formula & system & functional & remark & result \\
\hline
Si(100)-(2×1) slab fully H-capped at the dimers, one H per dimer atom & etch step H2O2(g) → H2O (near the surface, with no covalent bond to it) + O (on the site's own Ge and its neighbour Si), with the surface's Ge-Si (the named bond) parted (the first reaction of H2O2 near the Ge-Si dimer bond of (*Si)2(*SiH)GeH; Ge in place of the reacting Si atom), 1.18 nm² cell & HSE06-D3(BJ)//r2SCAN+rVV10 & not checked against measurements & adsorption energy of the reactant in the initial state, negative when bound -0.20 eV; energy change from the separated reactants to the product -4.54 eV \\
amorphous SiO2 with 4.1 OH per nm² & etch step (*O)2Si(OH)2 + HCl(g) → (*O)2SiCl(OH) + H2O(g) (HCl replacing OH), at a site where one Si atom starts bonded to O at 1.60, O at 1.63, O at 1.64, O at 1.64 Å, 1.45 nm² cell & HSE06-D3(BJ)//r2SCAN+rVV10 & not checked against measurements; one patch of a glass that a learned potential made; one site of one small amorphous model; the surface is metastable, as it has a lower form & adsorption energy of the reactant in the initial state, negative when bound -0.36 eV; energy of reaction between the separated reactants and the separated products 0.28 eV; ΔE from separated reactants to adsorbed products, prior to desorption 0.29 eV; E_des(product) 0.00 eV \\